Crystal, Symmetry, System, Theory, Result
Nb2S8SnTi, -, two-dimensional (2D) nanosheet, GGA-PBEsol, DOS within ~0.4 eV of EF 0.382 states/eV per atom
tetragonal Mn3TaV2, P4/mmm, "neutral vanadium vacancy (Vac_V), simulation box of 24 atoms", GGA-PBEsol, DOS within ~0.4 eV of EF 0.727 states/eV per atom; spin polarisation near the Fermi level -25.75 %; total magnetization of the cell 3.858 μ_B; maximum spin magnetic moment on a single atom 0.820 μ_B
tetragonal Bi8Ca4Ni3, P-4m2, "neutral Ca vacancy (V_Ca) (11-fold site), simulation box of 30 atoms", LDA, DOS within ~0.4 eV of EF 0.652 states/eV per atom
L12 Pt3Ti, Pm-3m, "Pb on the Pt site (Pb_Pt), site fraction 1/24", GGA-PBEsol, DOS within ~0.4 eV of EF 0.926 states/eV per atom
hexagonal titanium diboride, -, "Pb on the Ti site (Pb_Ti), x_Pb = 25%", GGA-PBEsol, DOS within ~0.4 eV of EF 0.295 states/eV per atom
orthorhombic Al7CoCu2Ni3Pt, Amm2, -, vdW-DF2, DOS within ~0.4 eV of EF 0.329 states/eV per atom; spin polarisation near the Fermi level -0.90 %; maximum spin magnetic moment on a single atom 0.317 μ_B
NbIrNi4, F-43m, -, r²SCAN, DOS within ~0.4 eV of EF 1.034 states/eV per atom
orthorhombic Ge4Mn3Zr2, Fmmm, -, LDA, DOS within ~0.4 eV of EF 0.574 states/eV per atom; spin polarisation near the Fermi level 13.91 %; maximum spin magnetic moment on a single atom 1.887 μ_B